Computed values

ωB97X-D3(BJ) predicts that the gas-phase protolysis Rh(EtCp)(cod) + CH3OH → Rh(CH3O)(cod) + EtCpH (EtCpH: 1-ethylcyclopentadiene, cod: 1,5-cyclooctadiene) has an activation entropy at 298 K and 1 bar (from separated reactants, singlet path) of -172.8 J/(mol K) and a zero-point contribution to the activation enthalpy (from separated reactants, singlet path) of -6.7 kJ/mol.
ωB97X-D3(BJ) predicts that the gas-phase protolysis TiCpCl3 + HI → TiCl3I + CpH has an activation entropy at 298 K and 1 bar (from separated reactants, singlet path) of -175.5 J/(mol K) and a zero-point contribution to the activation enthalpy (from separated reactants, singlet path) of 3.0 kJ/mol.
ωB97X-D3(BJ) predicts that the homogeneous gas-phase protolytic reaction between Ti(OH)F3 and H2O producing Ti(OH)2F2 and HF has an activation entropy at 298 K and 1 bar (from separated reactants, singlet path) of -161.6 J/(mol K) and a zero-point contribution to the activation enthalpy (from separated reactants, singlet path) of 1.9 kJ/mol.
ωB97X-D3(BJ) predicts that the gas-phase abstraction Ti(N(CH3)2)2Cl2 + NH2 → Ti(CH3NCH2)(N(CH3)2)Cl2 + NH3 has an activation entropy at 298 K and 1 bar (from separated reactants, doublet path) of -170.1 J/(mol K) and a zero-point contribution to the activation enthalpy (from separated reactants, doublet path) of 2.9 kJ/mol.
ωB97X-D3(BJ) predicts that the homogeneous gas-phase protolytic reaction between Ru(OH)2Cl2 and H2O producing Ru(OH)3Cl and HCl has an activation entropy at 298 K and 1 bar (from separated reactants, singlet path) of -157.7 J/(mol K) and a zero-point contribution to the activation enthalpy (from separated reactants, singlet path) of -2.7 kJ/mol.
ωB97X-D3(BJ) gives the gas-phase oxidative addition Rh(Me-amd)(CO)2 + HF → RhH(Me-amd)F(CO)2 (Me-amd: N,N'-dimethylacetamidinate) an activation entropy at 298 K and 1 bar (from separated reactants, singlet path) of -142.0 J/(mol K) and a zero-point contribution to the activation enthalpy (from separated reactants, singlet path) of -1.2 kJ/mol.
ωB97X-D3(BJ) predicts that the abstraction reaction Si(CH3)4 + Cl → Si(CH2)(CH3)3 + HCl in the gas phase has an activation entropy at 298 K and 1 bar (from separated reactants, doublet path) of -96.1 J/(mol K) and a zero-point contribution to the activation enthalpy (from separated reactants, doublet path) of -18.1 kJ/mol.
ωB97X-D3(BJ) gives the homogeneous gas-phase protolytic reaction between SiI(CH3)3 and HI producing SiI2(CH3)2 and CH4 an activation entropy at 298 K and 1 bar (from separated reactants, singlet path) of -145.6 J/(mol K) and a zero-point contribution to the activation enthalpy (from separated reactants, singlet path) of 8.9 kJ/mol.